Calculated properties

rock-salt MnO [Fm-3m] by LDA (remark: not the ground state) => average DOS within approximately ±0.2 eV of the Fermi level 0.417 states/eV per atom, Fermi-surface average of vF 3.373 10⁵ m/s, spin polarisation of the electronic states near the Fermi level 46.25 %, maximum atom-resolved spin moment 4.638 Bohr magnetons [expt.: ordered moment 4.58 μB (for Mn)]
ZrP2 [Pnma], (010) surface, 3.5 Å film by LDA (remark: doubtful) => average DOS within approximately ±0.2 eV of the Fermi level 0.308 states/eV per atom
Si6VW2(010) slab [C2/m, #12], film thickness 4.5 Å by PBEsol => average DOS within approximately ±0.2 eV of the Fermi level 0.671 states/eV per atom
CuO2Sn [P4mm, #99], 2D sheet, 2 monolayers by LDA (remark: doubtful) => average DOS within approximately ±0.2 eV of the Fermi level 0.413 states/eV per atom
IrNiSi2(010) slab [Pmc21, #26], film thickness 17.9 Å by r2SCAN => average DOS within approximately ±0.2 eV of the Fermi level 0.288 states/eV per atom
SnSb [I-4m2], (100) surface, 5.9 Å film by r2SCAN => average DOS within approximately ±0.2 eV of the Fermi level 0.452 states/eV per atom
2H-tantalum disulfide [P63/mmc, #194], 2D sheet, 4 monolayers by PBE+D3(BJ) => average DOS within approximately ±0.2 eV of the Fermi level 0.739 states/eV per atom
WC-type NbN [P-6m2], (11-20) surface, 4.4 Å film by PBEsol => average DOS within approximately ±0.2 eV of the Fermi level 0.894 states/eV per atom
ordered Ta0.5Nb0.5N [P-3m1, #164] by PBE => average DOS within approximately ±0.2 eV of the Fermi level 0.275 states/eV per atom
AsNbPTa(010) slab [Imm2, #44], film thickness 6.8 Å by LDA => average DOS within approximately ±0.2 eV of the Fermi level 0.553 states/eV per atom
Hf2TiCN2 [P-3m1], (10-10) surface, 8.3 Å film by PBE => average DOS within approximately ±0.2 eV of the Fermi level 0.431 states/eV per atom
nickel disilicide, thin (111)-oriented layer, ca. 12 Å thick, outermost silicon exchanged for vanadium by PBE => average DOS within approximately ±0.2 eV of the Fermi level 0.590 states/eV per atom, spin polarisation of the electronic states near the Fermi level 75.79 %, maximum atom-resolved spin moment 1.200 Bohr magnetons
O4TiV [Cmmm, #65] by LDA => average DOS within approximately ±0.2 eV of the Fermi level 0.477 states/eV per atom, spin polarisation of the electronic states near the Fermi level 81.18 %, maximum atom-resolved spin moment 0.674 Bohr magnetons
body-centered tetragonal indium by PW91 => average DOS within approximately ±0.2 eV of the Fermi level 0.459 states/eV per atom, Fermi-surface average of vF 14.27 10⁵ m/s
CaSr3 [Pm-3m], (111) surface, 10.2 Å film by PW91 (remark: doubtful) => average DOS within approximately ±0.2 eV of the Fermi level 0.951 states/eV per atom
InAlNSb [P3m1], (11-20) surface, 9.7 Å film by PBEsol => average DOS within approximately ±0.2 eV of the Fermi level 0.119 states/eV per atom
ordered Ta0.5Nb0.5C(11-20) slab [P-6m2, #187], film thickness 9.1 Å by PBE => average DOS within approximately ±0.2 eV of the Fermi level 0.559 states/eV per atom
hcp silver(0001) slab [P63/mmc, #194], film thickness 9.5 Å by LDA => average DOS within approximately ±0.2 eV of the Fermi level 0.307 states/eV per atom
B20 manganese monogermanide(001) slab, film thickness 7.0 Å by PBEsol (remark: doubtful) => average DOS within approximately ±0.2 eV of the Fermi level 0.753 states/eV per atom
NbMn, (010) film, about 11 Å thick ({110} on the underlying cubic axes) by RPBE (remark: doubtful) => average DOS within approximately ±0.2 eV of the Fermi level 0.953 states/eV per atom, spin polarisation of the electronic states near the Fermi level 12.54 %, maximum atom-resolved spin moment 2.305 Bohr magnetons
CeGe2Ni2(100) slab [I4/mmm, #139], film thickness 4.1 Å by PBEsol (remark: doubtful) => average DOS within approximately ±0.2 eV of the Fermi level 1.810 states/eV per atom
IrO2 [Pa-3], (110) surface, 3.4 Å film by vdW-DF2 => average DOS within approximately ±0.2 eV of the Fermi level 0.336 states/eV per atom
NiAs-type chromium antimonide(10-10) slab [P63/mmc, #194], film thickness 7.0 Å by r2SCAN => average DOS within approximately ±0.2 eV of the Fermi level 0.344 states/eV per atom, maximum atom-resolved spin moment 3.297 Bohr magnetons
PtGa, (110) film, about 10 Å thick, with Al for the outermost Ga by PBE => average DOS within approximately ±0.2 eV of the Fermi level 0.376 states/eV per atom